DFT results

With GGA-PBEsol, we obtain for H_{i}–C_{Ge} in Ge-I (at the measured lattice, charge 0, C3v symmetry, local vibrational mode: the 3rd highest of 4, 2-fold degenerate) a harmonic wavenumber for a supercell of 64 lattice sites with single-k-point sampling of 538 cm-1.

Calculations on P on Ge's site next to interstitial O in zinc-blende SiGe (space group F-43m) (an ordered alloy, charge +1, Cs symmetry, local vibrational mode: the 2nd highest of 7) with PBEsol at r²SCAN's lattice yield a harmonic wavenumber for a supercell of 64 lattice sites with single-k-point sampling of 489 cm-1.

With GGA-PBEsol, we obtain for the band of the antisymmetric C-H stretch of CH3 bonded to N (2 modes per cell) at the reacting site before the step NMe2* → NMe* + CH3* (earlier: NMe2 is adsorbed alone) on bare (110)-oriented Mo (computational cell 1.1 nm² in area) (remark: such values missed their lab check in r2SCAN+rVV10) an intensity-weighted mean harmonic frequency of 2964 cm-1.

Calculations on H_{i}–Cl_{O} in Cu2 O1 (space group Pn-3m) (charge -2, C1 symmetry, local vibrational mode: the 2nd highest of 3, mainly a stretch of Cu-H) with HSE06 at r²SCAN's lattice (remark: the structure may be metastable in r2SCAN) yield a harmonic vibrational wavenumber of 1268 cm-1.

With rev-vdW-DF2, we obtain for the band of the antisymmetric deformation of SiH3 bonded to Ge (2 modes per cell) at the reacting site after the step SiH3CH3(g) → SiH3* + CH3* (at the two atoms of one dimer (bare Si and bare Ge)) on Si(001)-2×1 with adsorbed H on all spectator sites (computational cell 2.4 nm² in area) (remark: the product may have lower forms) an intensity-weighted mean harmonic frequency of 907 cm-1.

Calculations on F_{i}–B_{Ga} in wurtzite GaN (space group P63mc) (charge -1, C3v symmetry, local vibrational mode: the 7th highest of 7, in a phonon gap) with r²SCAN (remark: its lab check passed, but had no case like this) yield a harmonic vibrational wavenumber of 427 cm-1, a mode wavenumber in the harmonic approximation (defect B as B-10 rather than B-11) of 430 cm-1 and a mode wavenumber in the harmonic approximation (one N 2.16 Å from the defect's F labelled as ¹⁵N rather than ¹⁴N) of 426 cm-1.

With rev-vdW-DF2, we obtain for the band of the in-plane vibration of H bonded to three Rh (the lower in wavenumber of 2 such; one mode per cell) at the reacting site after the step N2H4 → NHNH2* + H* (N2H4 dissociates at a bond to H) on bare (111)-oriented Rh (computational cell 1.0 nm² in area) (remark: such values missed their lab check in r2SCAN+rVV10; the product may have lower forms) an ω_harm of 730 cm-1.

With r²SCAN, we obtain for N_{O}–Al_{Ge} in α-quartz GeO2 (space group P3121) (charge +1, C1 symmetry, local vibrational mode: the highest of 5 found about its light atoms, mainly a stretch of O-N) (remark: its lab check passed, but had no case like this) a harmonic vibrational wavenumber of 1166 cm-1, a ν̃_harm (¹⁴N → ¹⁵N at the defect's N) of 1144 cm-1 and a harmonic LVM frequency with one ¹⁶O located 1.34 Å from the defect N replaced by ¹⁸O of 1139 cm-1.